First-principles data

Task: estimate the PBE result for HfZrN2 (space group P4/mmm).
Answer: formation enthalpy -1.8 eV atom⁻¹

Q: What does SevenNet-l3i5 (machine-learned potential) give for WSiC2 (space group #6)?
A: The formation enthalpy is 0.2 eV atom⁻¹.

Task: estimate the PBE result for GeTeO4 (space group #65) (remark: doubtful: it includes the strain energy of another functional's geometry).
Answer: formation enthalpy -1.1 eV atom⁻¹

Task: estimate the r2SCAN result for PdIr3GeSi3 (space group #6) (remark: doubtful: it includes the strain energy of another functional's geometry).
Answer: formation enthalpy -0.6 eV atom⁻¹

Task: estimate the PBE result for Pb3ZrNb2O9 (space group Pm).
Answer: formation enthalpy -2.1 eV atom⁻¹

Task: estimate the r2SCAN result for TiNiGeSi (space group Pm) (remark: doubtful: it includes the strain energy of another functional's geometry).
Answer: formation enthalpy -0.4 eV atom⁻¹

Q: What does LDA give for NbIr2TiO8 (space group #44)?
A: The formation enthalpy is -2.3 eV atom⁻¹.

Task: estimate the PBE+D3(BJ) result for Bi3AsSe3Te3 (space group #160).
Answer: formation enthalpy -0.3 eV atom⁻¹

Task: estimate the rVV10 result for ordered WS1.5Se0.5 (space group #164) (ordered P-3m1 structure with 5% unlike-atom pairs) (remark: doubtful: it includes the strain energy of another functional's geometry).
Answer: formation enthalpy -0.8 eV atom⁻¹

Q: What does MS2 give for NbTaTi2O8 (space group #12) (remark: doubtful: it includes the strain energy of another functional's geometry)?
A: The formation enthalpy is -2.9 eV atom⁻¹.

Q: What does PBE+U give for Ni3Ba4F14 (space group #189)?
A: The formation enthalpy is -3.4 eV atom⁻¹.

Q: What does PBE give for AlGaInP3 (space group #156) (remark: doubtful: it includes the strain energy of another functional's geometry)?
A: The formation enthalpy is -0.4 eV atom⁻¹.

Q: What does MACE-MPA-0 (machine-learned potential) give for Ru2SrBaO6 (space group #51) (ordered Pmma structure with 33% unlike-atom pairs)?
A: The formation enthalpy is -1.9 eV atom⁻¹.

Q: What does r2SCAN give for TiMoC (space group P3m1)?
A: The formation enthalpy is -0.6 eV atom⁻¹.

Q: What does PBE give for Pd2Ni2SiGe3 (space group Pm) (remark: doubtful: it includes the strain energy of another functional's geometry)?
A: The formation enthalpy is -0.3 eV atom⁻¹.

Q: What does PBE give for Ti3Hg (space group #221) (remark: doubtful: it includes the strain energy of another functional's geometry)?
A: The formation enthalpy is 0.0 eV atom⁻¹.

Task: estimate the PET-OMat-S (machine-learned potential) result for Pb3Se2Te (space group #164).
Answer: formation enthalpy -0.5 eV atom⁻¹

Q: What does PBEsol give for MgZnGe2O6 (space group R3) (remark: doubtful: it includes the strain energy of another functional's geometry)?
A: The formation enthalpy is -2.0 eV atom⁻¹.

Q: What does PET-OMAD-S (machine-learned potential) give for ordered Ta0.5Nb0.5N (space group #174)?
A: The formation enthalpy is -1.3 eV atom⁻¹.

Task: estimate the SevenNet-0 (machine-learned potential) result for Al3Y3In2N8 (space group #8).
Answer: formation enthalpy -0.9 eV atom⁻¹

Q: What does PBE give for Dy2Ni2P3 (space group Cmcm)?
A: The formation enthalpy is -1.0 eV atom⁻¹.

Task: estimate the PBEsol result for Li3Ge2 (space group #127).
Answer: formation enthalpy -0.3 eV atom⁻¹

Experimentally, NiCl2 (R-3m) has a formation enthalpy of -305 kJ/mol (trigonal, 298 K).
Task: estimate the rev-vdW-DF2 result for CdCl2-type NiCl2.
Answer: formation enthalpy -0.8 eV atom⁻¹

Q: What does PBE give for Zn9Fe6SmCa2 (space group #191)?
A: The formation enthalpy is 0.0 eV atom⁻¹.

Task: estimate the LDA result for GaInCu2O4 (space group #10).
Answer: formation enthalpy -1.5 eV atom⁻¹

Q: What does PET-MAD-S 1.6 (machine-learned potential) give for a two-dimensional (2D) nanosheet of MoSeTe?
A: The formation enthalpy is -0.3 eV atom⁻¹.

Q: What does r2SCAN+rVV10 give for ordered Ga0.5Al0.5N (space group #160) (ordered R3m structure with 38% unlike-atom pairs) (remark: doubtful: it includes the strain energy of another functional's geometry)?
A: The formation enthalpy is -1.2 eV atom⁻¹.

Task: estimate the LDA result for NiTi7Si8 (space group #6) (remark: doubtful: it includes the strain energy of another functional's geometry).
Answer: formation enthalpy -0.7 eV atom⁻¹

Task: estimate the PBE result for TiHfCs4Cl12 (space group #166) (remark: doubtful: it includes the strain energy of another functional's geometry).
Answer: formation enthalpy -2.0 eV atom⁻¹

Task: estimate the PET-OMat-S (machine-learned potential) result for Zn3S2Se (space group #10).
Answer: formation enthalpy -0.5 eV atom⁻¹

Q: What does PET-OMat-S (machine-learned potential) give for ordered In0.5Al0.5N (space group #156)?
A: The formation enthalpy is -0.6 eV atom⁻¹.

Task: estimate the AM05 result for ordered Si0.5Ge0.5 (space group #194).
Answer: formation enthalpy 0.3 eV atom⁻¹